DFT results

Task: estimate the r²SCAN+rVV10 result for (Ge, Ce):Hf0.5Zr0.5O2, antipolar orthorhombic Pbca, Ge/(all cations) = 3.12%, Ce/(all cations) = 3.12% (σ = 0, single SQS configuration, Hf15Zr15GeCeO64).
Answer: effective coordination number of Ge 5.7, mean Ge bond length 1.956 angstrom, effective coordination number of Hf 6.8, mean Hf bond length 2.135 angstrom, effective coordination number of Zr 6.8 and mean Zr bond length 2.148 angstrom

Q: What does rev-vdW-DF2//r²SCAN+rVV10 give for the etch reaction ZrF4(s) + 3 Hdmae(g) → ZrF(dmae)3(g) + 3 HF(g) (dmae = 2-dimethylaminoethoxide) of bulk ZrF4 (space group C2/c) (remark: only r2SCAN+rVV10 has a lab check's verdict)?
A: The overall energy of reaction per atom etched is 2.13 eV.

Task: estimate the ωB97X-D3(BJ) result for the gas-phase protolysis ReF6 + HN(CH3)2 → Re(N(CH3)2)F5 + HF.
Answer: r_Re–N (new bond in product 1) 1.89 angstrom, Mayer bond index for the Re-N bond formed in the first product 1.39, Re Hirshfeld charge (first product) 0.80 e, r_H–F (new bond in product 2) 0.93 angstrom and Mayer bond order of the new H-F bond in the second product 0.97

Q: What does PBEsol ΔSCF on r²SCAN+rVV10 geometries give for a Si atom (in SiH3; bonded to 3 H, and to 3 W of the surface) of the adsorbed product of the step SiH3(NiPr2) → SiH3* + NiPr2* on W(110) surface with a 1/2 ML (2×1) oxygen overlayer in threefold sites (θ = 0.88 nm⁻²) (remark: not checked against measurements; the product may have lower forms)?
A: The ΔBE(Si 2p3/2) vs. Si bonded to 3 H and N in SiH3(NiPr2)(g) (adsorbate-free surface work function added) is -1.71 eV.

Task: estimate the rev-vdW-DF2 result for a 3-atom In cluster on the bare, p(2×2)-reconstructed Si(100) surface with buckled dimers (without surface reaction) (remark: the same calculation in r2SCAN+rVV10 missed its lab check).
Answer: flat-lying to heaped or upright conversion energy 1.50 eV

Task: estimate the r²SCAN+rVV10 result for the etch step *TaF + *F → TaF2(g) (the Ta is an adatom, and takes F from the terrace) on Ta(110) whose terrace holds 3.3 F atoms per nm² (1.23 nm² surface cell) (remark: not checked against measurements).
Answer: energy change of the surface reaction up to the adsorbed products, without desorption 0.19 eV and E_rxn to the adsorbed product (lowest-energy configuration found) -0.47 eV

Task: estimate the r²SCAN+rVV10 result for the reaction SiH(NMe2)3 → SiH(NMe2)2* + NMe2* (dissociative adsorption) on bare monoclinic HfO2(-111) (1.31 nm² cell).
Answer: change in the pre-reaction adsorption energy on including ZPE -0.01 eV and zero-point energy correction to the reaction energy from the separated reactants to the product 0.01 eV

Q: What does r²SCAN molecular dynamics give for the recoil ejection of Ge from the surface of bare rutile-type GeO2(110) (kick along the outward normal to the Ge atom, which has 6 Ge-O bonds to the surface and lies 1.09 Å below the highest atom, 1.07 nm² cell at 0 K, one trajectory after a recoil of 9.053 eV, the departing fragment being the kicked atoms with any ligands that hung on them, less any that have broken away) (remark: may be off, as the trajectory didn't conserve energy well)?
A: The total on-site magnetic moment of the departing fragment's atoms at 10.76 fs is 0.00 Bohr magnetons, the total on-site magnetic moment of the departing fragment's atoms at 25.04 fs is 0.00 Bohr magnetons, the total on-site magnetic moment of the departing fragment's atoms at 42.11 fs is 0.00 Bohr magnetons, the total on-site magnetic moment of the departing fragment's atoms at 60.11 fs is 0.00 Bohr magnetons, the total on-site magnetic moment of the departing fragment's atoms at 87.11 fs is 0.00 Bohr magnetons and the total on-site magnetic moment of the departing fragment's atoms at 132.11 fs is 0.00 Bohr magnetons.

Task: estimate the r²SCAN-D4/SMD//B3LYP-D4 result for the Si(OH)3-Si(SiH3)(GeH3)2/OH⁻ etch reaction (SiGe cluster model, Si-Si bond breaking, aqueous) (with 3 extra explicit water molecules and 1 M etchant, via an associative route) (remark: this method missed its lab check; the change with temperature is unreliable).
Answer: common logarithm of the transition-state theory (TST) rate per bond per second in 1 molar etchant at 80 °C 4.4

Q: What does HSE06 give for the Sc_Si–Mg_Si complex in 4H-silicon carbide (4H polytype, charge +1, spin 2, on the hexagonal site of Si and the quasi-cubic site of Si, about Cs symmetry, nucleus: Si with 4 C at 1.86 to 1.89 Å, 5.98 Å from the atom with the most spin, mean of 2 alike) (remark: the ground state is unsure; the isotropic part lacks core polarization)?
A: The ²⁹Si Fermi contact term is 7.94 MHz and the b(²⁹Si) (A∥ = a + 2b) is -0.46 MHz.

Task: estimate the r²SCAN+rVV10 result for the zinc blende polymorph of Al0.67Sc0.33N with an anion-site As fraction of 4.17% (σ = 0, single SQS configuration, Al32Sc16N46As2).
Answer: average Bader charge of Al 2.47 e, average Bader charge of Sc 1.88 e, average Bader charge of N -2.27 e and average Bader charge of As -2.26 e

Task: estimate the optB88-vdW//rev-vdW-DF2 result for the reaction Ir(EtCp)(chd)* → Ir(cyclo[CH2CHCHCHCHCH])(EtCp)* + H* on Ir(211) precovered with 1.6 (EtCp) per nm² (1.82 nm² cell, chd: 1,3-cyclohexadiene) (remark: the same calculation in rev-vdW-DF2 missed its lab check on clean surfaces' barriers; an adsorbate's ring lies on the surface, and has nearly left its metal).
Answer: reaction barrier measured from the adsorbed reactant 0.47 eV

Task: estimate the r²SCAN+rVV10 result for the reaction La(dmae)* + 2 Cl* → La vacancy + LaCl2(dmae)(g) (dmae = 2-dimethylaminoethoxide) at a top La atom (originally bonded to 8 Cl) on (10-10) LaCl3 surface (1.96 nm² surface cell) (remark: not checked against measurements).
Answer: ΔE_des of the etch product 4.85 eV

Q: What does HISS give for Ga-vacancy defect near the interface of a pseudomorphically strained Al0.5Ga0.5N epilayer on GaN(0001) (1.6 Å into the Al0.5Ga0.5N from interface 1, the Ga face, (0001), of GaN against Al0.5Ga0.5N, at a site bonded to 4 N, Fermi level at the VBM of GaN, against α-Ga) (remark: one site in one model; the defect moves or rebonds away from this site; a hybrid's energy for a metal is a doubtful reference; not checked against measurements)?
A: The E_f (q = +3) is 5.03 eV and the E_f (q = +2) is 6.31 eV.

Q: What does RPBE//r²SCAN+rVV10 give for the etch step (*N)2(*NH)SnF + HF(g) + H2O(g) → (*N)2SnF2···*NH2 + H2O(g) (HF adding across the Sn-N back bond (to *NH), with H2O as the proton's relay; Sn in place of the reacting Si atom) on β-Si3N4(0001) with 6.0 NH2 and 6.0 NH per nm² (1.50 nm² cell) (remark: r2SCAN+rVV10 missed its lab check on barriers; a lower path may exist)?
A: The activation energy Ea with respect to the adsorbed reactant state is 1.53 eV.

Q: What does PBE0-D3(BJ) on r²SCAN+rVV10 geometries give for the reaction Ga-O + H2S → Ga-SH + H-O of one molecule with one Ga-O bond in amorphous Ga2O3 (at one 1.85 Å bond picked as typical, with the attacked Ga bonded to 5 O, and the leaving O to 2 Ga at an angle of 126° to the bond) (remark: the same calculation in r2SCAN+rVV10 missed its lab check on reaction energies; a learned potential made the glass; other bonds change too; the search is unsure in glasses with a metal; the attacked bond doesn't fully break)?
A: The product-state energy with the free molecule plus empty glass as the zero of energy (negative = more stable) is 0.56 eV.

Task: estimate the B3LYP-D4/C-PCM result for the aqueous cleavage of the Si-C bond of Si(OH)2F-CH2SiH3 (a cluster model of SiC or SiCO) by F⁻ with NH4⁺ (associative mechanism, 3 additional explicit waters, preformed etchant complex at 1 mol/L) (remark: this method missed its lab check).
Answer: free energy difference at 25 °C between the two points that fix the ωB97M-V barrier (upper minus lower) 170.1 kJ mol⁻¹

Q: What does r2SCAN give for C on O's site next to Ga on Zr's site in monoclinic ZrO2 (space group P21/c) (charge +1, on the O site with 3 Zr at 2.05 to 2.16 Å, atom: Zr with 6 O at 2.05 to 2.28 Å and 1 C at 2.40 Å, 2.1 Å from the defect)?
A: The ground-state q_Bader(Zr) is 2.51 e and the change in Zr Bader charge relative to the perfect crystal is -0.16 e.

Task: estimate the r²SCAN+rVV10 on rev-vdW-DF2 geometries result for an ordered monolayer of the carboxylic acid C13H26O2 (R-COOH → RCOO* + ½ H2, R = dodecyl) on β-Mo2N, clean (001) surface (1-molecule cell, 5.54 molecules/nm²) (remark: this kind of calculation missed its lab check; r2SCAN+rVV10's magnetism here may be an artefact; such changes were mostly too negative).
Answer: overlayer-induced change in work function ΔW -0.90 eV

Q: What does PBEsol give for the band of the O-H stretch of OH bonded to Ga (one mode per cell) at the reacting site before the step O-Si(SiCl3)Cl2* + H2O → O-Si(SiCl3)Cl(OH)* + HCl (earlier: Si2Cl6 binds at O-H and loses Cl as HCl; SiCl3 = trichlorosilyl) on amorphous InGaZnO4 surface with 6.9 OH groups per nm² (cell area 1.2 nm²) (remark: one small patch, and a learned potential made the glass)?
A: The mean internuclear distance r of the bonds taking part in the stretch is 0.973 angstrom.

Task: estimate the r2SCAN result for Os diffusing by the vacancy mechanism in zirconium nitride (space group Fm-3m) (on the Zr sublattice, in a pair with one Zr vacancy) (remark: not checked against measurements; a structure wasn't relaxed in its final electronic state; activation energies built on it missed their lab check).
Answer: Em (3D) 2.81 eV and energy of the highest solute–vacancy exchange transition state above the lowest-energy solute–vacancy pair 2.81 eV

Task: estimate the ωB97M-V/SMD//B3LYP-D4 result for the transition state in the aqueous oxidation of the Si-Si bond of SiH-Si at a corner of a ten-atom cage cut from silicon and capped with H, as on a (111) face (a cluster model of silicon) by H2O2 with HCl (3 further explicit waters, etchant at 1 mol/L, its parts already together, one-step oxidation; at this point: 2 Si-O bonds form, Si-Si breaks, O-O breaks and 2 H transfers).
Answer: Si(central)–Si(leaving) Wiberg index 0.80, IAO charge on the central Si atom 0.02 e, partial charge on the leaving silicon from intrinsic atomic orbital analysis 0.45 e and Wiberg index of the developing Si···O bond 0.12

Task: estimate the r²SCAN+rVV10//rev-vdW-DF2 result for the reaction Ti(N(CH3)2)3Cp(NH)* → Ti(HN(CH3)2)(N(CH3)2)2CpN* on N/Ti-terminated TiN(100) (remark: this method puts whole depositions too far uphill).
Answer: reaction energy E_rxn, non-interacting separate adsorbates 0.22 eV

Task: estimate the HSE06 on r²SCAN+rVV10 geometries result for polar o-Hf0.5Zr0.5O2 co-doped with cation-site Al (3.12%) and anion-site H (1.56%) (unstressed, one Zr16Hf15AlO63H SQS, +P to −P along the lowest unconstrained path located, 32 f.u. switched) (remark: not checked against measurements).
Answer: barrier height for polarization switching 45.1 meV per formula unit